Simulation summary

Ba8Zn9Al2Si35(01-12) surface in R3, #146
functional: r2SCAN
specific surface energy: 0.8 J/m2

In3Te2Se2 in C2/m, neutral Te vacancy, Te-rich
functional: r2SCAN+rVV10
energy of formation: 1.5 eV

La2Pd6Si(031) surface in Immm, #71
functional: r2SCAN
electron work function: 4.1 eV

Y4Zr4N7 in P2/m
functional: r2SCAN
V/N: 14 Å3/atom

Ba7Ti32TeO72 in Amm2, #38
functional: r2SCAN
total magnetic moment per atom: 0.0 Bohr magnetons per atom

Al2PI2Br in I-42d, #122
functional: PBE0
total magnetic moment per atom: 0.0 Bohr magnetons per atom

NiCu6Al8 in Pm-3m, (110) surface, slab: large
functional: r2SCAN
adsorption energy E_ads of H at the r2SCAN level: -0.19 eV
adsorption energy E_ads of S at the r2SCAN level: -1.67 eV
difference in adsorption energies (H minus S) at the r²SCAN level: 1.48 eV

CaCdS2 in R-3m, #166
functional: r2SCAN+rVV10
crystallographic density D_x: 4.21 g cm⁻³
energy above the convex hull of competing phases: 42 meV atom⁻¹
crystal binding energy relative to isolated atoms: 4.01 eV atom⁻¹

Cu9O2(100) surface in C2/m, #12, slab: large
functional: r2SCAN
adsorption energy E_ads of H at the r2SCAN level: -0.22 eV
adsorption energy E_ads of O at the r2SCAN level: 1.75 eV
difference in adsorption energies (H minus O) at the r²SCAN level: -1.97 eV

ZrWMn(011) surface in Imma, #74
functional: r2SCAN
electron work function: 3.2 eV

BaCuN in C2/c
functional: r2SCAN
crystallographic density D_x: 5.76 g cm⁻³
energy above the convex hull of competing phases: -37 meV atom⁻¹
crystal binding energy relative to isolated atoms: 4.06 eV atom⁻¹

α-Cu3V2O8 in P-1
functional: r2SCAN+U
total magnetic moment per atom: 0.0 Bohr magnetons per atom

MgB2C2 in Pbcn, (100) surface
functional: RPBE
E_ads(C) from RPBE: 3.69 eV

LiHf3NiPd2AlSn2 in Imm2, #44, start: r²SCAN
functional: G0W0@r2SCAN
minimum direct G0W0 band gap (r2SCAN starting point): 0.86 eV
direct QP gap minus fundamental QP gap (G_0W_0 from r2SCAN): 0.06 eV

K2Ag in P63/mmc
functional: HSE06
theoretical bandgap: 0.0 eV

Mn4GeS8 in F222, #22
functional: r2SCAN
maximum atomic magnetic moment μ_max: 3.44 μ_B
saturation magnetic polarisation J_s: 0.00 T
energy by which FM order is favored over the best competing order: -54 meV per magnetic atom

La2ZnRhO6 in P21/c
functional: HSE06
theoretical bandgap: 1.5 eV

BaPdZn(0001) surface in P6_3/mmc, #194, sites: 1
functional: RPA, on RPBE's structures
remark: relaxed again to a volume 12% larger than its try's
adsorption energy ΔE_ads of H at the random-phase approximation (RPA) level: -0.45 eV

Pb6S5 in C2/m, #12
functional: r2SCAN+rVV10
crystallographic density D_x: 7.78 g cm⁻³
energy above the convex hull of competing phases: 100 meV atom⁻¹
crystal binding energy relative to isolated atoms: 3.60 eV atom⁻¹
total DOS at the Fermi energy: 0.05 per eV per atom

InSn4Sb in R-3m, #166
functional: RPBE
remark: on (0001)
DFT-RPBE potential of zero charge (pzc): -0.15 V
RPBE electric double-layer capacitance: 14.2 μF/cm²

NaNiVO4 in R-3, #148
functional: r2SCAN+U
K_0: 78 GPa

Nb2Fe2CoSi in Cmcm, (112) surface
functional: r2SCAN
specific surface energy: 2.8 J/m2

NbSeS2 in P-1
functional: r2SCAN+rVV10
crystallographic density D_x: 4.87 g cm⁻³
energy above the convex hull of competing phases: 35 meV atom⁻¹
crystal binding energy relative to isolated atoms: 4.79 eV atom⁻¹

Mn3NiSb3 in Pnma, #62
functional: r2SCAN
V/N: 19 Å3/atom